compound  space group  method  remark  result
Br7 Ga1 Ge2  P-1  r2SCAN+D4  -  calculated least direct gap 3.35 eV
Cs1 Pt1  P6<sub>3</sub>/mmc  r2SCAN+rVV10  -  formation energy -0.03 eV per atom
C1 I2 Sc2  R-3m  r2SCAN+rVV10  -  calculated excess of a free layer's least direct gap over its band gap 1.05 eV; depth of a free layer's highest filled level below the vacuum's 4.88 eV; step in the vacuum level across a free layer 0.00 eV; calculated excess of a free layer's band gap over the crystal's 0.05 eV; net moment of a free layer 0 μB per nm²
Ba1 Cl4 Pd1  Pbcn  r2SCAN+rVV10  -  calculated band gap 1.49 eV
L21 ScPd<sub>2</sub>In  -  DFT (PBE)  -  bulk modulus 119 GPa
Sc6PuO12  R-3  r2SCAN meta-GGA  the magnetic order is undecided  net magnetic moment 0.11 μB per atom
Gd2Pt12B5  Cm  r2SCAN meta-GGA  -  volume 14.7 Å³ per atom
LaCoAlCmO<sub>6</sub>  R3  r2SCAN+U  -  calculated band gap 2.32 eV
Ni1 O8 Tc2  P-3m1  r2SCAN+U  -  calculated least direct gap 3.49 eV
Li2 Na1 O4 V1  I-42m  r2SCAN meta-GGA  -  formation energy -2.48 eV per atom
LiMnVO4  Cmcm  r2SCAN+rVV10  -  net magnetic moment 0.00 μB per atom
Be3Ga2B2S9  P1  HSE06 hybrid DFT  -  calculated band gap 3.55 eV